Calculated properties

RPBE predicts that N4TiZr3 (01-18) in R-3m has an adsorption energy of whole H2O in RPBE of -0.37 eV.

DFT (r2SCAN) predicts that the (210) surface of NbGe in Pnma has a work function of 4.2 eV.